compound	symmetry	method	result
K₄Na₂Pd(HIO₆)₂·8H₂O	P1̄	DFT (r2SCAN)	dE_g/dP 56.3 meV/GPa; calculated volume deformation potential of the band gap a_V -1.93 eV; calculated logarithmic volume derivative of the minimum direct bandgap -1.95 eV; B 34.3 GPa
Mo₂Se₃S	P3m1	r²SCAN+rVV10	dE_g/dP -21.8 meV/GPa; calculated volume deformation potential of the band gap a_V 0.86 eV; calculated logarithmic volume derivative of the minimum direct bandgap -1.31 eV; B 39.4 GPa
MnV2Se4	C2/m	DFT (r2SCAN)	dE_g/dP -8.5 meV/GPa; calculated volume deformation potential of the band gap a_V 0.55 eV; calculated logarithmic volume derivative of the minimum direct bandgap 0.42 eV; log-log slope of magnetic moment versus volume 0.35; B 64.7 GPa
lithium strontium gallium nitride (LiSrGaN₂)	C2/m	DFT (r2SCAN)	dE_g/dP 63.0 meV/GPa; calculated volume deformation potential of the band gap a_V -5.95 eV; calculated logarithmic volume derivative of the minimum direct bandgap -5.95 eV; B 94.5 GPa
BiIn2Se4	I4/m	r²SCAN+rVV10	dE_g/dP -119 meV/GPa; calculated volume deformation potential of the band gap a_V 2.58 eV; calculated logarithmic volume derivative of the minimum direct bandgap 0.82 eV; log-log slope of magnetic moment versus volume 0.31; B 21.6 GPa
Sr(ClO₃)₂ (strontium chlorate)	Fdd2	DFT (r2SCAN)	dE_g/dP -1.2 meV/GPa; calculated volume deformation potential of the band gap a_V 0.05 eV; calculated logarithmic volume derivative of the minimum direct bandgap 0.08 eV; B 41.8 GPa
C10H7Cl2NO	P-1	r²SCAN+rVV10	dE_g/dP -159 meV/GPa; calculated volume deformation potential of the band gap a_V 1.98 eV; calculated logarithmic volume derivative of the minimum direct bandgap 1.69 eV; B 12.4 GPa
ScWN3	P21/m	DFT (r2SCAN)	dE_g/dP 12.9 meV/GPa; calculated volume deformation potential of the band gap a_V -1.13 eV; calculated logarithmic volume derivative of the minimum direct bandgap -1.13 eV; B 87.8 GPa